Within r2SCAN meta-GGA, a neutral N vacancy defect (site 2 of 6) in AlScYN3 (P3m1) (48-atom supercell, referenced to the pure elements) (remark: doubtful) is found to have a formation energy of 2.85 eV.
A neutral Ag-on-Sn antisite in Ag2CuSnSe4 (I-42m) (32-atom cell, from the pure elements) was studied in HSE06 hybrid DFT (remark: doubtful: it includes the strain energy of another functional's geometry), where its formation energy equals 2.92 eV.
Within DFT (PBEsol), a neutral Zr vacancy defect (site 2 of 2) in InPd12Zr3 (P4/mmm) (32-atom supercell, referenced to the pure elements) is found to have a formation energy of 5.38 eV.
A neutral Ir vacancy defect (11-fold site) in IrZr (P2_1/m) (iridium-rich, 32 atoms/cell) was studied in DFT (PBEsol), where its formation energy equals 2.33 eV.
Within PET-OMat-S (machine-learned potential), a neutral Se vacancy defect (next to 1 Al, 2 Cr and 1 Zn) in AlCr3Zn2Se8 (R-3m) (28-atom supercell, referenced to the pure elements) is found to have a formation energy of 2.68 eV.
A neutral Ni vacancy defect (next to 4 Mn and 8 Ni) in Ni6MnCr (P4/mmm) (32-atom supercell, referenced to the pure elements) was studied in MACE-MPA-0 (machine-learned potential), where its formation energy equals 1.68 eV.
A neutral La vacancy defect (site 2 of 2) in ScY12La3 (P4/mmm) (32-atom supercell, referenced to the pure elements) was studied in PET-MAD-S 1.6 (machine-learned potential), where its formation energy equals 1.99 eV.
Within HSE06 hybrid DFT, a neutral Y vacancy defect (site 2 of 3) in Y5La3S8 (R-3m) (32-atom supercell, referenced to the pure elements) (remark: doubtful: it includes the strain energy of another functional's geometry) is found to have a formation energy of 1.01 eV.
A neutral native Nb interstitial in InNiNb4C2 (P-6m2) (32-atom supercell, referenced to the pure elements) was studied in r2SCAN meta-GGA, where its formation energy equals 7.52 eV.
A neutral Y-on-Fe antisite in FeYB (P4/nmm) (24-atom supercell, referenced to the pure elements) was studied in r2SCAN meta-GGA (remark: doubtful: it includes the strain energy of another functional's geometry), where its formation energy equals 3.84 eV.
Within r2SCAN+rVV10, a neutral B vacancy in Mg3BN3 (P4/mmm) (56-atom cell, from the pure elements) is found to have a formation energy of 5.31 eV.
A neutral La vacancy defect in NiLaGeN (P4/nmm) (32-atom supercell, referenced to the pure elements) was studied in r2SCAN meta-GGA, where its formation energy equals 4.92 eV.